Simulation summary

Q: What does r2SCAN give for CuNi₃ (P6₃/mmc)?
A: The ε″ (interband, 0.5 eV) is 107, the ε″ (interband, 0.75 eV) is 61, the ε″ (interband, 1 eV) is 37, the ε″ (interband, 1.25 eV) is 32, the ε″ (interband, 1.5 eV) is 25 and the ε″ (interband, 2 eV) is 19.

Q: What does HSE06 give for CoNiO₈P₂ (P2₁/m)?
A: The largest magnitude of the magnetisation integrated over one Co-centred atomic sphere is 3.11 μ_B and the largest magnitude of the magnetisation integrated over one Ni-centred atomic sphere is 1.07 μ_B.

Task: estimate the r2SCAN shifted to the HSE06 gap result for BCa₂FN₂ (Pnma).
Answer: lowest photon energy with direct absorption coefficient α_dir ≥ 1 μm⁻¹ 4.71 eV, calculated onset energy in excess of the band gap Eg 0.58 eV, lowest photon energy with direct absorption coefficient α_dir ≥ 10 μm⁻¹ 4.91 eV, α at 589 nm (direct transitions only) 0.00 per μm and ideal solar cell efficiency η (thickness L = 0.5 μm, direct absorption) 0.0 %

Q: What does r2SCAN+rVV10 give for Ba₆FIn₂N (Fm3̄m)?
A: The mean atomic volume is 34.0 Å³ per atom.

Task: estimate the r2SCAN+rVV10 result for La₄SSbTe₂ (P2/m).
Answer: bulk modulus B0 64 GPa

Task: estimate the r2SCAN result for Ag₂Au₂Mg (C2/m).
Answer: elastic stiffness C44 45.7 GPa, elastic stiffness C55 29.2 GPa, elastic stiffness C66 47.3 GPa, elastic stiffness C15 15.8 GPa, elastic stiffness C25 -1.9 GPa and elastic stiffness C35 -10.5 GPa

Task: estimate the HSE06 result for Dy2HoIn3Te6 (C2/m) (remark: 4f levels left out).
Answer: calculated Eg 0.17 eV

Q: What does r2SCAN give for CaN₂Nb (R3̄m)?
A: The ρ × λ (worst axis) is 20.1 ×10⁻¹⁶ Ω m².

Q: What does r2SCAN give for Co₄FeGa₅ (P4/mmm)?
A: The mean atomic volume is 11.9 Å³ per atom.

Task: estimate the r2SCAN result for Ba₂InO₆Ru (P3̄m1).
Answer: average partial charge on barium by Bader partitioning 1.61 e, average partial charge on indium by Bader partitioning 1.97 e, average partial charge on ruthenium by Bader partitioning 2.10 e and average partial charge on oxygen by Bader partitioning -1.22 e

Q: What does r2SCAN give for CaEuH₆Re (F4̄3m)?
A: The net magnetization is 0.70 T.

Task: estimate the r2SCAN result for CaMnSb₃ (Pbcm).
Answer: formation enthalpy -0.50 eV atom⁻¹

Task: estimate the r2SCAN result for MgRhCuAu (Pmmm).
Answer: CIELAB lightness L* 79, color coordinate a* 2, CIELAB b* 3 and metric chroma C*ab 4

Q: What does r2SCAN+rVV10 give for In₂Se₄Yb (Cccm)?
A: The average partial charge on ytterbium by Bader partitioning is 1.58 e, the average partial charge on indium by Bader partitioning is 1.12 e and the average partial charge on selenium by Bader partitioning is -0.95 e.

Q: What does HSE06 give for Np₂O₉Rb₃Sc (P3̄m1)?
A: The calculated minimum vertical gap between the valence and conduction bands is 3.45 eV.

Q: What does r2SCAN+rVV10 give for DyLi₃Sm₂Te₆ (C2/m)?
A: The mean atomic volume is 29.0 Å³ per atom.

Q: What does r2SCAN+rVV10 give for Cu₃NaTe₄Ti (P4̄3m)?
A: The Te 5p orbital occupancy per atom is 4.7 and the occupied Te 5p band center relative to the valence band maximum is -2.89 eV.

Q: What does r2SCAN give for Fe₂Ni₉Zn (P4/mmm)?
A: The real permittivity ε′ at 633 nm is -15 and the Im(ε) at 633 nm is 31.

Q: What does r2SCAN give for Ga₂N₂TaTi₃ (P3m1)?
A: The electronic DOS at the Fermi energy is 0.45 per eV per atom.

Task: estimate the r2SCAN result for IrPtSi₄ (I4₁/amd).
Answer: DOS at the Fermi level (SOC included) 0.20 per eV per atom and SOC-corrected cohesive energy 5.55 eV atom⁻¹

Task: estimate the r2SCAN result for La₄Mg (I4/m).
Answer: Vzz at the La nucleus -7.67 ×10²¹ V/m², electric field gradient asymmetry η at the lanthanum nucleus 0.24, absolute value of the nuclear quadrupole coupling constant of lanthanum 38.2 MHz, position of the highest-frequency peak in the lanthanum NQR spectrum 8.14 MHz, Vzz at the Mg nucleus 0.06 ×10²¹ V/m² and electric field gradient asymmetry η at the magnesium nucleus 0.00

Q: What does r2SCAN give for Al₂Ni₈Sn (C2/m)?
A: The Ni-3d N(EF) per eV per Ni atom is 0.85, the Al-3p N(EF) per eV per Al atom is 0.26, the Sn-5s N(EF) per eV per Sn atom is 0.073 and the Sn-5p N(EF) per eV per Sn atom is 0.23.

Task: estimate the r2SCAN result for Co₃PtSc₄ (Pmmm).
Answer: elastic stiffness C44 67.5 GPa, elastic stiffness C55 66.2 GPa and elastic stiffness C66 66.2 GPa

Q: What does r2SCAN give for Ba₂BiO₄ (I4/mmm)?
A: The unscreened intraband plasma energy is 2.81 eV, the smallest eigenvalue of the unscreened plasma frequency tensor is 0.15 eV, the lowest-energy plasmon is 1.60 eV, the interband absorption onset energy is 2.62 eV, the width of the transparent region above the plasmon frequency is 1.02 eV and the solar absorptance at zero transmittance is 68 %.

Task: estimate the r2SCAN result for Cu₂PdSeTe₂ (C2/m).
Answer: Cu-3d N(EF) per eV per Cu atom 0.17, Pd-4d N(EF) per eV per Pd atom 0.21, Te-5s N(EF) per eV per Te atom 0.009, Te-5p N(EF) per eV per Te atom 0.36 and Se-4p N(EF) per eV per Se atom 0.33

Task: estimate the r2SCAN result for Al₆AuGaLa₂ (P4mm).
Answer: plasma frequency 2.51 eV, √⟨v_F²⟩ 4.61 ×10⁵ m/s, product of electrical resistivity ρ and carrier mean free path λ 39.3 ×10⁻¹⁶ Ω m², lowest Drude plasma frequency 1.92 eV, largest intraband plasma frequency 2.76 eV and best-axis ρλ 33.5 ×10⁻¹⁶ Ω m²

Q: What does r2SCAN+rVV10 give for Cs₂Cu₂Sb₂Se₅ (P1̄)?
A: The energy above hull (E_hull) is 6 meV per atom, the energy of cohesion is 3.29 eV atom⁻¹, the crystallographic density Dx is 5.16 g/cm³ and the formation energy with SOC is -0.654 eV atom⁻¹.

Q: What does r2SCAN give for Co₂Ir₃Ni (Cmmm)?
A: The mean atomic volume is 12.6 Å³ per atom.

Task: estimate the r2SCAN+rVV10 result for AgBr₆NaSn (P312).
Answer: in-plane (ab) hole effective mass 2.4 m_e and mh* along c 2.0 m_e

Task: estimate the r2SCAN result for Al₉LaNi₂ (I4₁/amd).
Answer: ε″ (interband, 0.5 eV) 132, ε″ (interband, 0.75 eV) 82, ε″ (interband, 1 eV) 58, ε″ (interband, 1.25 eV) 49, ε″ (interband, 1.5 eV) 34 and ε″ (interband, 2 eV) 28

Q: What does r2SCAN shifted to the HSE06 gap give for beta-Rb2CO3 (Pnma)?
A: The refractive index at 589 nm for light polarized along a is 1.49, the b-axis refractive index at 589 nm is 1.58 and the refractive index along the c axis at 589 nm is 1.57.

Task: estimate the r2SCAN result for Nb₄PdTa₅ (P4/mmm).
Answer: Ta-5d N(EF) per eV per Ta atom 0.91, Nb-4d N(EF) per eV per Nb atom 0.94 and Pd-4d N(EF) per eV per Pd atom 0.30